Simulation summary

At the G0W0@ωB97X-D3(BJ)//ωB97X-D3(BJ) level, gaseous [NbCl5]2 (name: niobium pentachloride dimer) (remark: not checked against measurements) shows a binding energy of occupied level 7, counted from the highest, with levels of like energy grouped of 13.4 eV, a binding energy of occupied level 8, counted from the highest, with levels of like energy grouped of 13.7 eV, a binding energy of occupied level 9, counted from the highest, with levels of like energy grouped of 14.0 eV, a binding energy of occupied level 10, counted from the highest, with levels of like energy grouped of 14.3 eV, a binding energy of occupied level 11, counted from the highest, with levels of like energy grouped of 14.4 eV and a binding energy of occupied level 12, counted from the highest, with levels of like energy grouped of 14.7 eV.